Formula, Space group, Case, Functional, Remark, Result
orthorhombic CsLi2Sb, Pmmn, -, GGA-PBEsol, -, electron effective mass m* 0.24 m0
monoclinic InGa3AsSb3, Cm, at 1.5 gigapascals, r²SCAN, -, lattice parameter a 6.223 Å; lattice parameter b 5.438 Å; cell length c 10.79 Å; density 6.953 g cm⁻³; average nearest-neighbour interatomic distance 2.753 Å; distance from gallium to the closest atom in its first coordination shell 2.647 Å
cubic MnAu2Ga, Fm-3m, keeping the MnCu2Ga lattice, GGA-PBEsol, -, total magnetic moment per atom 0.83 Bohr magnetons per atom
NaHS, I4/m, -1.2% biaxial strain in the (001) plane, G0W0+BSE, -, BSE refractive index at 589 nm 1.994
tetragonal Y3FeNi2, P4/mmm, -, r²SCAN, without LO-TO splitting, top zone-centre optical mode 203 cm-1
monoclinic GaSc2Al2N5, C2, -, LDA, doubtful: it includes the strain energy of another functional's geometry, formation energy referenced to the I-4 phases of GaAl4N5 and GaSc4N5 43.42 meV atom⁻¹
tetragonal LaCoIrGe2, I-4m2, -, SevenNet-0 (machine-learned potential), -, lowest optical-branch frequency at the BZ center (negative for an imaginary mode) 62.59 cm-1
monoclinic CsCl2, C2/m, -, G0W0+BSE, -, binding energy of the first direct exciton 2.345 eV; optical gap (lowest bright exciton) 3.794 eV
tetragonal Ge13C, I-4m2, -, HISS, -, mean atomic volume 20.7 Å³ per atom
monoclinic Cd3Zn2SeS3Te, Cm, -, SevenNet-l3i5 (machine-learned potential), -, E_f -0.62 eV/atom
tetragonal Sn2Au4SbBi, I4/mmm, -, PET-MAD-S 1.6 (machine-learned potential), -, mean atomic volume 23.9 Å³ per atom
orthorhombic YZr3, Pmm2, -, r²SCAN, -, mean atomic volume 25.3 Å³ per atom
trigonal RuPt, P-3m1, -, GGA-PBEsol, -, basal-plane resistivity scaling figure of merit (ρ0λ) 4.243 10⁻¹⁶ Ω m²; product of resistivity and electron mean free path along the c direction 7.754 10⁻¹⁶ Ω m²
monoclinic Y2H2SOSe2, Pm, -, r²SCAN, -, average nearest-neighbor distance for oxygen atoms 0.969 Å; average nearest-neighbor distance for sulfur atoms 1.335 Å
tetragonal ScAl5N6, P-4m2, -, evGW@r2SCAN, -, calculated band gap 4.55 eV
monoclinic VRh, P2/m, "biaxially strained by +2% in the (001) plane, cell otherwise fixed", r²SCAN, -, lowest optical-branch frequency at the BZ center (negative for an imaginary mode) 112.7 cm-1
Heusler Fe2MnGa, -, -, HSE12s, not the ground state; doubtful, lowest optical-branch frequency at the BZ center (negative for an imaginary mode) 133.0 cm-1
SrCu2Al, R-3m, -, vdW-DF2, -, lowest optical-branch frequency at the BZ center (negative for an imaginary mode) 78.79 cm-1
Heusler TiNi2Ga, Fm-3m, -, GGA-PBEsol, -, "density of electronic states g(E) within roughly 0.2 eV on either side of the Fermi level 0.831 states/eV per atom; mean Fermi velocity ⟨vF⟩ 2.755 10⁵ m/s; Drude plasma energy ħω_p averaged over directions 3.883 eV; bulk resistivity × MFP, directional mean 9.709 10⁻¹⁶ Ω m²"
trigonal RbScSbH, P3m1, -, r²SCAN, -, mean atomic volume 31.4 Å³ per atom
tetragonal Na2TlPSe4, I-42m, at 2 gigapascals, HSE12s, -, lowest optical-branch frequency at the BZ center (negative for an imaginary mode) 20.22 cm-1
monoclinic Mg2BeSe3, Cc, -, MACE-MPA-0 (machine-learned potential), -, Hill shear modulus 25.19 GPa; Hill-averaged Young's modulus 65.45 GPa; Poisson's ratio (Voigt–Reuss–Hill average) 0.299; polycrystalline longitudinal sound velocity 5.044 km/s; S-wave velocity of the polycrystalline material 2.700 km/s; θD from elastic constants 313.0 K
Li2SnSe3, Imm2, -, GGA-PBEsol, doubtful, static dielectric constant κ 8.8
trigonal ZnHfN2, P3m1, -, HLE17, -, calculated Eg (direct) 3.104 eV